Formula & Space group & Case & Method & Remark & Result \\
\hline
monoclinic zirconium oxide & P21/c, No. 14 & complex of C replacing O and Nb replacing Zr & r²SCAN & - & (3+/-) level relative to the valence band maximum 1.93 eV; (-/2-) level relative to the valence band maximum 4.13 eV \\
monoclinic Se3SiSn & P21/c, No. 14 & Sn vacancy & r²SCAN+rVV10 with HSE06 band edges & further charges may be stable & (-/2-) level relative to the valence band maximum 0.60 eV; (-/2-) level's depth below the conduction band minimum 1.61 eV \\
monoclinic Cd3SSe2 & Cc, No. 9 & Se self-interstitial & r²SCAN+rVV10 with HSE06 band edges & - & (2+/+) level relative to the valence band maximum 0.09 eV; (2+/+) level's depth below the conduction band minimum 1.60 eV; (+/0) level relative to the valence band maximum 0.46 eV; donor ionization energy (+/0) 1.23 eV \\
zinc-blende cadmium(II) sulfide & - & Ti interstitial defect & HSE & - & (4+/3+) level relative to the valence band maximum 0.30 eV; (4+/3+) level's depth below the conduction band minimum 1.81 eV; (3+/2+) level relative to the valence band maximum 1.19 eV; (3+/2+) level's depth below the conduction band minimum 0.92 eV \\
sarabauite CaO10S6Sb10 & - & O vacancy, site 8f at 0.02 0.17 0.48 & r²SCAN with HSE06 band edges & further charges may be stable; The perfect crystal gains by a distortion that a defect or a carrier set off in another calculation, so it is probably unstable at 0 K, and these numbers are for the undistorted form & (2+/0) level relative to the valence band maximum 1.18 eV; (2+/0) level's depth below the conduction band minimum 1.32 eV \\
monoclinic LiO2Pr & P21/c, No. 14 & Mg replacing Pr & r²SCAN with HSE06 band edges & 4f levels left out & acceptor ionization energy (0/-) 0.83 eV; (0/-) level's depth below the conduction band minimum 4.13 eV \\
alpha-aluminium oxide & - & complex of Cl replacing O and Zr replacing Al & PBE0 & Cl_O–Zr_Al(-2) has rearranged away from the named sites; the host may rearrange around Cl_O–Zr_Al(-2); some electrons of Cl_O–Zr_Al(-3) may be the host's own & (2-/3-) level relative to the valence band maximum 8.47 eV \\
tetragonal AgAlSe4Si & I-4, No. 82 & F replacing Se & HSE & - & (+/0) level relative to the valence band maximum 1.36 eV; donor ionization energy (+/0) 1.57 eV; acceptor ionization energy (0/-) 1.37 eV; (0/-) level's depth below the conduction band minimum 1.57 eV \\
tetragonal BaLa2O5Pd & P4/mbm, No. 127 & N replacing O, site 8k at 0.36 0.86 0.24 & r²SCAN with HSE06 band edges & - & acceptor ionization energy (0/-) 1.84 eV; (0/-) level's depth below the conduction band minimum 2.43 eV \\
tetragonal palladium(II) sulfide & - & Cu interstitial defect & HSE & - & (+/0) level relative to the valence band maximum 0.83 eV; donor ionization energy (+/0) 0.02 eV \\
orthorhombic As4SnSr3 & Pnma, No. 62 & S replacing As, site 4c at 0.18 0.25 0.79 & DD-RSH-CAM & further charges may be stable & (+/0) level relative to the valence band maximum 1.17 eV; donor ionization energy (+/0) 0.01 eV \\
triclinic Al2BaO14P4 & P-1, No. 2 & O self-interstitial & HSE & - & (-/2-) level relative to the valence band maximum 2.77 eV; (-/2-) level's depth below the conduction band minimum 4.71 eV \\